Compound	System	Method	Remark	Mean Z*aa(Sr) [e]	avg. Sr Born effective charge (BEC, bb component) [e]	Average Born effective charge of Sr along the c axis [e]	Mean Z*aa(Nb) [e]	avg. Nb Born effective charge (BEC, bb component) [e]	Average Born effective charge of Nb along the c axis [e]
perovskite SrTiO3 with 2 Nb substituting for Ti and 1 Sr vacancy per 8 formula units	lowest arrangement found, stress-free, space group P2, pseudocubic axes a ≤ b ≤ c	PBEsol on r2SCAN+rVV10 geometries	not checked against measurements	2.49	2.51	2.59	7.98	8.16	8.05